Formula, Symmetry, Theory, Remark, Result
Ru2Al3, I4/mmm, optB88-vdW//rev-vdW-DF2, not checked against measurements, Gf at 200 °C (harmonic phonon calculation) -0.665 eV per atom; Gf at 300 °C (harmonic phonon calculation) -0.661 eV per atom; Gf at 400 °C (harmonic phonon calculation) -0.656 eV per atom
tetragonal ZnI2, "I41/acd, No. 142", rev-vdW-DF2, not checked against measurements, "free energy of formation at 200 °C from solid zinc and I2 gas at 1 bar, with harmonic phonons -0.585 eV per atom; free energy of formation at 300 °C from solid zinc and I2 gas at 1 bar, with harmonic phonons -0.534 eV per atom; free energy of formation at 400 °C from solid zinc and I2 gas at 1 bar, with harmonic phonons -0.484 eV per atom"
alpha-Zn3P2, -, RPBE//rev-vdW-DF2, not checked against measurements, "ΔGf at T = 200 °C (harmonic, reference states: solid Zn, black P) -0.245 eV per atom; ΔGf at T = 300 °C (harmonic, reference states: solid Zn, black P) -0.248 eV per atom; ΔGf at T = 400 °C (harmonic, reference states: solid Zn, black P) -0.250 eV per atom"
β-PtI2, P21/c, r2SCAN+rVV10//rev-vdW-DF2, not checked against measurements, "free energy of formation at 200 °C from solid platinum and I2 gas at 1 bar, with harmonic phonons -0.166 eV per atom; free energy of formation at 300 °C from solid platinum and I2 gas at 1 bar, with harmonic phonons -0.113 eV per atom; free energy of formation at 400 °C from solid platinum and I2 gas at 1 bar, with harmonic phonons -0.061 eV per atom"
V4Al23, P63/mmc, RPBE//rev-vdW-DF2, not checked against measurements, Gf at 200 °C (harmonic phonon calculation) -0.146 eV per atom; Gf at 300 °C (harmonic phonon calculation) -0.142 eV per atom; Gf at 400 °C (harmonic phonon calculation) -0.138 eV per atom
δ-Pd2Al3, P-3m1, optB88-vdW//rev-vdW-DF2, not checked against measurements; counts from a falsely ferromagnetic state of an element, Gf at 200 °C (harmonic phonon calculation) -0.775 eV per atom; Gf at 300 °C (harmonic phonon calculation) -0.772 eV per atom; Gf at 400 °C (harmonic phonon calculation) -0.770 eV per atom
ZrB12, Fm-3m, RPBE//rev-vdW-DF2, not checked against measurements, Gf at 200 °C (harmonic phonon calculation) -0.224 eV per atom; Gf at 300 °C (harmonic phonon calculation) -0.226 eV per atom; Gf at 400 °C (harmonic phonon calculation) -0.227 eV per atom
cubic NbO, "Pm-3m, No. 221", RPBE//rev-vdW-DF2, not checked against measurements; has imaginary modes, "free energy of formation at 200 °C from solid niobium and O2 gas at 1 bar, with harmonic phonons -1.612 eV per atom; free energy of formation at 300 °C from solid niobium and O2 gas at 1 bar, with harmonic phonons -1.564 eV per atom; free energy of formation at 400 °C from solid niobium and O2 gas at 1 bar, with harmonic phonons -1.518 eV per atom"
CdCl2-type NiI2, -, RPBE//rev-vdW-DF2, not checked against measurements; open d shells are described poorly without a U, "free energy of formation at 200 °C from solid nickel and I2 gas at 1 bar, with harmonic phonons 0.144 eV per atom; free energy of formation at 300 °C from solid nickel and I2 gas at 1 bar, with harmonic phonons 0.195 eV per atom; free energy of formation at 400 °C from solid nickel and I2 gas at 1 bar, with harmonic phonons 0.245 eV per atom"
hexagonal Al5Co2, "P63/mmc, No. 194", r2SCAN+rVV10//rev-vdW-DF2, not checked against measurements, Gf at 200 °C (harmonic phonon calculation) -0.385 eV per atom; Gf at 300 °C (harmonic phonon calculation) -0.380 eV per atom; Gf at 400 °C (harmonic phonon calculation) -0.375 eV per atom
Zr3P, P42/n, r2SCAN+rVV10//rev-vdW-DF2, not checked against measurements, "ΔGf at T = 200 °C (harmonic, reference states: solid Zr, black P) -0.949 eV per atom; ΔGf at T = 300 °C (harmonic, reference states: solid Zr, black P) -0.944 eV per atom; ΔGf at T = 400 °C (harmonic, reference states: solid Zr, black P) -0.939 eV per atom"
rhombohedral B6P, "R-3m, No. 166", rev-vdW-DF2, not checked against measurements, "formation free energy at 200 °C with harmonic phonons, referenced to α-boron and black phosphorus -0.285 eV per atom; formation free energy at 300 °C with harmonic phonons, referenced to α-boron and black phosphorus -0.283 eV per atom; formation free energy at 400 °C with harmonic phonons, referenced to α-boron and black phosphorus -0.281 eV per atom"